First-principles data

formula, symmetry, case, theory, calculated E_gap [eV]
In2SnBr2I2, "C2/m, monoclinic", -, HSEsol, 1.94
Pb5Se2Te3, R-3m, "(11-20) surface, 8.9 Å film", HISS, 1.61
In2GaPSb2, "I-4m2, tetragonal", -, HISS, 0.61
Sc3PdAg2, "P4/mmm, tetragonal", "(110) facet, 9.4 Å thick film", HISS, 0.00
Ca2AlF8, -, "thin film exposing the (100) face, slab thickness of about 13 Å, surface indexed in the ordered cell", HISS, 0.00
Tl4ZrTe4, "C2/m, monoclinic", "(110) facet, 12.1 Å thick film", GGA-PBEsol, 0.66
Ba2Pd6CuP, "R-3m, rhombohedral", "(11-20) facet, 6.8 Å thick film", HSEsol, 0.00
Si2C, "I-4m2, tetragonal", -, LDA, 0.00